Computed values

Task: estimate the DFT (r2SCAN) result for Al2Pd4YCa [P-6m2, No. 187].
Answer: wavelength (dip in reflectance) 490 nm and reflectance (dip in reflectance) 37 %

Task: estimate the DFT (r2SCAN) result for YCu2Sb2 [Cmcm].
Answer: wavelength (dip in reflectance) 460 nm and reflectance (dip in reflectance) 46 %

Task: estimate the r2SCAN+rVV10 result for GaBiSe [P3m1, No. 156].
Answer: wavelength (dip in reflectance) 660 nm and reflectance (dip in reflectance) 20 %

Task: estimate the DFT (r2SCAN) result for PtCaBaSi3 [Fmmm, No. 69].
Answer: wavelength (dip in reflectance) 490 nm and reflectance (dip in reflectance) 33 %

Task: estimate the DFT (r2SCAN) result for FeSc6S2 [P-62m, No. 189].
Answer: wavelength (dip in reflectance) 430 nm and reflectance (dip in reflectance) 40 %

Task: estimate the DFT (r2SCAN) result for RhCrTaTi [P4mm, No. 99].
Answer: wavelength (dip in reflectance) 410 nm and reflectance (dip in reflectance) 51 %

Task: estimate the DFT (r2SCAN) result for Cu7Zn3 [C2/m].
Answer: wavelength (dip in reflectance) 440 nm and reflectance (dip in reflectance) 42 %

Task: estimate the DFT (r2SCAN) result for MoPt2Cu [P4/mmm].
Answer: wavelength (dip in reflectance) 570 nm and reflectance (dip in reflectance) 58 %

Q: What does DFT (r2SCAN) give for InMgLa2 [Fm-3m, No. 225]?
A: The wavelength (dip in reflectance) is 540 nm and the reflectance (dip in reflectance) is 55 %.

Task: estimate the DFT (r2SCAN) result for Zn5CuSc2 [Cmcm, No. 63].
Answer: wavelength (dip in reflectance) 440 nm and reflectance (dip in reflectance) 39 %

Task: estimate the DFT (r2SCAN) result for Ag4Mg6La [P-6m2, No. 187].
Answer: wavelength (dip in reflectance) 490 nm and reflectance (dip in reflectance) 55 %

Task: estimate the DFT (r2SCAN) result for CdCaGe [P-62m, No. 189].
Answer: wavelength (dip in reflectance) 400 nm and reflectance (dip in reflectance) 53 %